DFT results

Calculations on YMn2PbSi in I4mm with rMS-RPBEl (remark: not the ground state) yield an average DOS within approximately ±0.2 eV of the Fermi level of 0.476 states/eV per atom, a degree of spin polarisation around E_F of -38.40 % and a largest on-site spin moment of 2.432 Bohr magnetons.